Calculated properties

| Formula | System | Functional | Remark | Result |
|---|---|---|---|---|
| H interstitial near where SiO$_{2}$ meets the (1$\bar{1}$00) face of GaN | distance to interface 1 = 2.1 Å, in a-SiO$_{2}$, CN(O) = 1 at q = +1, CN(Ga) = 1 at q = -1 | HISS | one site in one model; a metastable level in HSE06; the H stays a proton, with its electrons on the stack's own atoms; the same calculation in HSE06 missed its lab check | transition level above valence band of GaN (+1/0) 3.95 eV |
| H interstitial near where HfO$_{2}$ meets the (0001) face of GaN | N-face (000$\bar{1}$) GaN/amorphous HfO$_{2}$ interface 2, 4.6 Å on the a-HfO$_{2}$ side, bonded to 1 O in charge state +1, to 3 Hf in charge state -1 | HSE | one site in one model; this method missed its lab check | transition level above valence band of GaN (+1/-1) 2.78 eV; transition level below conduction band of GaN (+1/-1) 0.43 eV; transition level above valence band of amorphous HfO2 (+1/-1) 3.69 eV; transition level below conduction band of amorphous HfO2 (+1/-1) 1.86 eV |